Crystal & System & Functional & Remark & ¹⁷O quadrupole coupling C_Q (eQV_zz/h) [MHz] & EFG asymmetry parameter η \\
\hline
low-density a-InGaZnO$_4$ (ρ = 5.53 g/cm³) & O atom (bonded to 2 In, 1 Ga and 1 Zn; 3.28 Å from the defect) at an O vacancy holding one H (charge -1; as H on metal; the missing O was bonded to 3 In and 1 Ga; nearest metals Ga at 2.0 Å, In at 2.2 Å, In at 2.3 Å, In at 2.7 Å and In at 3.0 Å) & DFT-r2SCAN & such values missed their lab check; a learned potential made the glass; metals trap two of the electrons, and in HSE06 such forms are almost never as stable as charge +1 & 3.09 & 0.55 \\